{"compound": "Sn₃Br₄I₂", "space_group": "P3̄m1", "system": "-1% biaxial strain parallel to (0001)", "method": "ωB97X", "calculated bandgap [eV]": 6.47}
{"compound": "Zr₆GaSi", "space_group": "P6̄m2", "method": "TM", "density of states within about 0.2 eV of the Fermi energy [states/eV per atom]": 0.639}
{"compound": "CoNi₂Ga", "space_group": "P4/mmm", "system": "-3% biaxial strain parallel to (001)", "method": "LDA (VWN)", "density of states within about 0.2 eV of the Fermi energy [states/eV per atom]": 1.171, "mean Fermi speed [10⁵ m/s]": 2.057, "spin polarisation near the Fermi level [%]": -54.16, "largest single-site spin moment (m_max) [μB]": 1.090}
{"compound": "RhRu₆Pt", "space_group": "P6̄m2", "system": "lattice fixed to that of RhCo₆Pt", "method": "r²SCAN", "avg. NN distance rNN [Å]": 2.529, "average nearest-neighbor distance at the 12-coordinate Ru site [Å]": 2.557}
{"compound": "NiPd₂Sn₄", "space_group": "Cm", "system": "-1.5% biaxial strain parallel to (010)", "method": "HSE06", "calculated bandgap [eV]": 0.00}
{"compound": "RbNaGeF6", "space_group": "P312", "method": "HSE06", "average volume per atom [Å³/atom]": 17.7}
{"compound": "ordered Hg₀.₄Zn₀.₆S₀.₄Te₀.₆", "space_group": "R3m", "system": "ε = +3% along [11̄00], all other strain components zero", "method": "r²SCAN", "calculated bandgap [eV]": 0.00}
{"compound": "In₄SiS₄", "space_group": "Cc", "system": "+1% uniaxial strain parallel to [010]", "method": "HSE06", "calculated minimum direct band gap [eV]": 1.014}
{"compound": "CaMgO₂ (calcium magnesium oxide)", "space_group": "Pmmn", "method": "HSE06", "average volume per atom [Å³/atom]": 11.6}
{"compound": "inverse Heusler Mn₂CoAl", "method": "r²SCAN", "largest single-site spin moment (m_max) [μB]": 3.537}
{"compound": "NaBiSn₂O₆", "space_group": "P4/mmm", "method": "SevenNet-l3i5+D3(BJ) (machine-learned potential)", "compression modulus [GPa]": 153}
{"compound": "PdTe₅", "space_group": "C2/m", "system": "+2% biaxial strain parallel to (001)", "method": "PBEsol+SOC", "density of states within about 0.2 eV of the Fermi energy [states/eV per atom]": 0.192}